Simulation summary

## bare TiN(100), reaction AlCl3 → AlCl2* + Cl* (dissociative adsorption), 1.16 nm² cell
r2SCAN+rVV10 results
remark: its electronic state is in doubt
zero-point energy correction to the activation energy from the adsorbed state: -0.03 eV
ZPE contribution to the adsorption energy of the precursor state before reaction: 0.04 eV

## Si0.5Ge0.5(100)-(2×1), with one Cl on each dimer atom, etch step (*Si)SiCl3 + HCl(g) → *SiH + SiCl4(g) (HCl breaking the last Si-Si back bond; once the site has reacted with 2 HCl), at the Si that starts bonded to Cl at 2.04, Cl at 2.04, Cl at 2.04 and Si at 2.38 Å, whose 2.38 Å bond breaks, 1.22 nm² cell
r2SCAN+rVV10 results
remark: includes the strain of a crowded layer; one random arrangement of the alloy
ZPE correction to the activation energy from the adsorbed state: -0.07 eV
ΔE_ZPE of the transition state vs. separated reactants: -0.05 eV
zero-point contribution to the adsorption energy of the reactant: 0.03 eV

## hydroxylated ZrO₂(-111) (monoclinic) bearing 2.3 terminal OH/nm², 2.3 bridging OH/nm² and 2.3 H₂O/nm², etch step HBr(g) → Br (on 1 Zr) + H (on 1 O) (HBr splitting its H-Br bond, starting over Zr and O), 1.33 nm² supercell
r2SCAN+rVV10 results
ZPE correction to the activation energy from the adsorbed state: -0.01 eV
ΔE_ZPE of the transition state vs. separated reactants: 0.03 eV
zero-point contribution to the adsorption energy of the reactant: 0.04 eV
ΔZPE of reaction, from isolated reactants to product: 0.15 eV

## Ge(110):H, reaction H* + H* → H2(g) (recombinative desorption) at two top atoms that face each other across a trough (Ge-H and Sn-H), surface cell area 1.36 nm²
r2SCAN+rVV10 results
ΔZPE‡: -0.06 eV
difference in zero-point energy between the separated products and the reactant state (products minus reactant): -0.12 eV

## Si(111) with one Cl bonded to every outermost Si atom, etch step (*Si)3SiCl + Br(g) → (*Si)2SiBrCl + *Si• (Br• breaking the Si-Si back bond), surface unit cell of 1.15 nm²
r2SCAN+rVV10 results
zero-point correction to the activation barrier from the adsorbed state: -0.02 eV

## amorphous SiO₂ with a surface OH density of 4.1 nm⁻², etch step (*O)3SiF + CF2(g) → (*O)2SiF-CF2-*O (CF2 inserting into the Si-O back bond), reacting Si (initial bonds F 1.58, O 1.60, O 1.61, O 1.63 Å, 1.60 Å bond broken), 1.45 nm² cell area
r2SCAN+rVV10 results
remark: one patch of a glass that a learned potential made; one site of one small amorphous model; the reference surface relaxed to a lower form; the surface is metastable, as it has a lower form
ZPE correction to the activation energy from the adsorbed state: 0.03 eV
ΔE_ZPE of the transition state vs. separated reactants: 0.08 eV
zero-point contribution to the adsorption energy of the reactant: 0.04 eV
ΔZPE of reaction, from isolated reactants to product: 0.11 eV

## clean GaAs (111)B substrate with the (2×2) surface structure, reaction GaCl3(g) → GaCl2* + Cl* (dissociative adsorption) at two atoms of one trimer (bare As and bare As), surface cell area 1.66 nm²
r2SCAN+rVV10 results
zero-point energy correction to the activation energy from the adsorbed state: -0.02 eV
ΔE_ZPE of the TS with respect to the separated reactants: -0.01 eV
ZPE contribution to the adsorption energy of the precursor state before reaction: 0.02 eV
ΔZPE of reaction (separated reactants → product): 0.01 eV

## bare amorphous Al2O3, etch step (*Br)(*O)(*OH)2AlBr2 → the surface without it + AlBr3(g) (AlBr3 leaving; once the site has reacted with 3 HBr), at the Al that starts bonded to O at 1.86, O at 1.92, O at 1.96, Br at 2.42, Br at 2.60 and Br at 2.65 Å, whose 1.92 Å bond breaks, whose 1.86 Å bond breaks, whose 1.96 Å bond breaks, 1.11 nm² cell
r2SCAN+rVV10 results
remark: one patch of a glass that a learned potential made; the saddle covers only part of the step; the saddle may be that of another motion
zero-point energy correction to the activation energy: -0.02 eV

## bare bixbyite Sc2O3(111), ligand transfer O* + SO2Cl2 → O-SO2Cl* + Cl*, which hands Cl to a top Sc atom (originally bonded to 5 O), 1.67 nm² cell
r2SCAN+rVV10 results
zero-point correction to the activation barrier from the adsorbed state: 0.00 eV
ZPVE correction to the saddle-point energy relative to isolated reactants: 0.03 eV
zero-point energy contribution to the adsorption energy prior to reaction: 0.02 eV

## otherwise uncovered germanium (001) surface with 2×1 periodicity, reaction CH2* → CH* + H* (decomposition of an adsorbed fragment; the group's H moves to a surface Ge atom that is bonded to its site) bridging neighbouring atoms of two dimers in one row (Ge and Ge), surface cell area 2.56 nm²
r2SCAN+rVV10 results
remark: the surface rearranged as it relaxed
ΔZPE‡: -0.21 eV

## clean β-Mo₂N(001) surface, etch step HF(g) → F (on 1 Mo) + H (on 1 N) (HF splitting its H-F bond, starting over Mo and N), surface unit cell of 1.44 nm²
r2SCAN+rVV10 results
remark: its electronic state is in doubt; r2SCAN+rVV10's magnetism here may be an artefact; the surface is metastable, as it has a lower form
zero-point correction to the activation barrier from the adsorbed state: -0.09 eV
ZPVE correction to the saddle-point energy relative to isolated reactants: -0.04 eV
zero-point energy contribution to the adsorption energy prior to reaction: 0.05 eV
ΔZPE of reaction (separated reactants → product): 0.11 eV

## (0001) surface of β-Si₃N₄ with 6.0 OH nm⁻² and 6.0 NH nm⁻², etch step (*N)2(*NH)SiF + HF(g) + NH3(g) → (*N)2SiF2···*NH2 + NH3(g) (HF adding across the Si-N back bond (to *NH), with NH3 as the proton's relay), surface unit cell of 1.50 nm²
r2SCAN+rVV10 results
remark: the surface is metastable, as it has a lower form
zero-point correction to the activation barrier from the adsorbed state: -0.04 eV
ZPVE correction to the saddle-point energy relative to isolated reactants: 0.13 eV
zero-point energy correction to the reaction energy, from separated reactants to separated products: 0.15 eV

## rutile SnO₂(110), hydroxylated with 4.7 terminal OH/nm² and 4.7 bridging OH/nm², reaction O-H* + In(acac)3 → O-In(acac)2* + Hacac (first ligand exchange), surface cell area 1.29 nm²
r2SCAN+rVV10 results
remark: crowded by its periodic images; sensitive to the slab's thickness; the saddle may be that of another motion
zero-point energy correction to the activation energy from the adsorbed state: -0.02 eV
ΔE_ZPE of the TS with respect to the separated reactants: -0.03 eV

## bare bixbyite Y2O3(111), ligand transfer O* + MoF6 → O-MoF5* + F*, which hands F to a top Y atom (originally bonded to 5 O), 1.94 nm² cell
r2SCAN+rVV10 results
zero-point correction to the activation barrier from the adsorbed state: 0.01 eV
ZPVE correction to the saddle-point energy relative to isolated reactants: 0.04 eV
zero-point energy contribution to the adsorption energy prior to reaction: 0.03 eV

## otherwise clean GaP(110), reaction C2H5* + H* → C2H6(g) (recombinative desorption) at two top atoms that face each other across a trough (Ga-C2H5 and P-H), 1.25 nm² cell
r2SCAN+rVV10 results
ΔZPE‡: -0.09 eV
ΔZPE (reactants → separated products): 0.06 eV

## hydroxylated (-111) surface of monoclinic HfO₂, bearing 2.3 terminal and 2.3 bridging OH groups per square nanometre, reaction O-H* + NiCp2 → O-Ni(C5H5)* + CpH (first ligand exchange), surface cell area 1.31 nm²
r2SCAN+rVV10 results
remark: the saddle may be that of another motion
zero-point vibrational energy correction to Ea, relative to an intermediate: -0.17 eV
ΔE_ZPE of the TS with respect to the separated reactants: -0.02 eV

## otherwise clean In₀.₂₅Ga₀.₇₅N(10-10) surface, reaction NH3(g) + CH3* → NH2* + CH4(g) (exchange with a surface group; the molecule's H atom bonds to the surface group's C atom, and the rest of the molecule stays on the surface) at a surface Ga atom, N-H at a neighbouring site, 1.39 nm² periodic surface cell
r2SCAN+rVV10 results
remark: one random arrangement of the alloy; the saddle covers only a later part of the step
zero-point energy correction to the activation energy from the adsorbed state: -0.16 eV
ΔE_ZPE of the TS with respect to the separated reactants: -0.03 eV

## clean Ta(110), reaction SiCl4 → SiCl3* + Cl* (dissociative adsorption), surface cell area 1.23 nm²
r2SCAN+rVV10 results
zero-point energy correction to the activation energy from the adsorbed state: -0.02 eV
ΔE_ZPE of the TS with respect to the separated reactants: -0.02 eV
ZPE contribution to the adsorption energy of the precursor state before reaction: 0.00 eV

## adsorbate-free AlN(11-20), reaction GaCl3(g) → GaCl2* + Cl* (dissociative adsorption; GaCl2 goes to the Al atom and Cl to the N atom) at two bonded surface atoms (bare Al and bare N), 1.07 nm² surface cell
r2SCAN+rVV10 results
zero-point energy correction to the activation barrier from the adsorbed state: -0.07 eV
change in zero-point energy from the separated reactants to the transition state: -0.03 eV
zero-point vibrational energy (ZPVE) correction to the adsorption energy prior to reaction: 0.04 eV

## hydroxylated wurtzite ZnO(0001), with 5.6 bridging OH per nm², etch step *Zn + *OH + HF(g) + HF(g) → *Zn-F + HF(g) + H2O(g) (HF turning OH into H2O, with a second HF as the proton's relay), 1.08 nm² cell
r2SCAN+rVV10 results
remark: the polar slab has an unscreened field; the saddle covers only a later part of the step
zero-point correction to the activation barrier (from the start of the path): -0.02 eV
ΔE_ZPE of the transition state vs. separated reactants: 0.20 eV

## hydroxylated (0001) slab of hexagonal La₂O₃ bearing 10.0 OH per square nanometer of surface, reaction O-H* + O-Ta(NtBu)(NEt2)2* → (O)2Ta(NtBu)(NEt2)* + HNEt2 (later ligand exchange; following O-H* + Ta(NtBu)(NEt2)3 → O-Ta(NtBu)(NEt2)2* + HNEt2; the grafted Ta is bonded to one O and one OH of the surface), surface cell area 1.20 nm²
r2SCAN+rVV10 results
remark: other bonds change too
ΔZPE‡: -0.07 eV

## GaN(0001), with OH on three in four of the top Ga atoms and H2O on the rest, reaction O-H* + WF6 → O-WF5* + HF (first ligand exchange), 1.05 nm² cell
r2SCAN+rVV10 results
remark: other bonds change too; the polar slab has an unscreened field
zero-point energy correction to the activation energy from the adsorbed state: -0.11 eV
ΔE_ZPE of the TS with respect to the separated reactants: -0.03 eV
ZPE contribution to the adsorption energy of the precursor state before reaction: 0.08 eV
zero-point energy correction to the reaction energy from the separated reactants to the separated products: -0.09 eV

## clean Ag(111), reaction Ti(NMe2)4 → Ti(NMe2)3* + NMe2* (dissociative adsorption), surface cell area 1.15 nm²
r2SCAN+rVV10 results
zero-point energy correction to the activation energy from the adsorbed state: -0.03 eV
ΔE_ZPE of the TS with respect to the separated reactants: -0.03 eV
ZPE contribution to the adsorption energy of the precursor state before reaction: -0.01 eV
ΔZPE of reaction (separated reactants → product): -0.03 eV

## fluorinated β-Ga2O3(010), with 11.6 F per nm², ligand transfer F* + SiH2Cl2 → Cl* + SiH2FCl, which hands Cl to a top Ga atom (originally bonded to 3 F and 2 O), 1.37 nm² cell
r2SCAN+rVV10 results
remark: the surface is metastable, as it has a lower form
zero-point correction to the activation barrier from the adsorbed state: -0.01 eV
ZPVE correction to the saddle-point energy relative to isolated reactants: 0.04 eV
zero-point energy contribution to the adsorption energy prior to reaction: 0.05 eV

## H-covered diamond(110), reaction SiH3(g) + H* → SiH4(g) (abstraction by a radical) at a surface C atom, 1.07 nm² cell
r2SCAN+rVV10 results
zero-point energy correction to the activation energy from the adsorbed state: -0.17 eV
ΔE_ZPE of the TS with respect to the separated reactants: -0.14 eV
ZPE contribution to the adsorption energy of the precursor state before reaction: 0.03 eV
zero-point energy correction to the reaction energy from the separated reactants to the separated products: -0.08 eV

## bare Pt(111), reaction OMe* → O* + CH3* (ligand's decomposition on a metal; following MeOH → OMe* + H), 1.07 nm² cell
r2SCAN+rVV10 results
remark: its electronic state is in doubt
ΔZPE‡: -0.10 eV
zero-point energy correction to the reaction energy: -0.06 eV

## RuAl(110) with 9.0 F per nm² on its terrace, etch step *RuF3 + *F → RuF4(g) (the Ru is an adatom, and takes F from the terrace), surface unit cell of 1.00 nm²
r2SCAN+rVV10 results
remark: a structure isn't fully relaxed; its electronic state is in doubt; other bonds change too; r2SCAN+rVV10's magnetism here may be an artefact; the saddle may be that of another motion
zero-point energy correction to the activation barrier, measured from the initial state of the path: -0.01 eV